First-principles data

| Compound | Space group | Case | Method | Remark | Calculated bandgap energy [eV] | measured |
|---|---|---|---|---|---|---|
| CdMgS2 | P3m1, No. 156 | - | HSE06 | - | 2.96 | - |
| SrGeTeS6 | P312 | (11-20) surface, 9.5 Å film | PBE | doubtful: the cells may differ in a second way, such as a distortion that only some of them made, so their differences needn't come from the stated change | 0.00 | - |
| γ-InSe | - | - | HSE06 | - | 1.02 | band gap = 1.25 eV (γ, single crystal, 298 K, PL peak energy, exfoliated multilayer flake about 20 nm thick, photoluminescence) |
| altaite (PbTe) | - | - | HSE06 | - | 0.86 | band gap = 0.31 eV (direct) |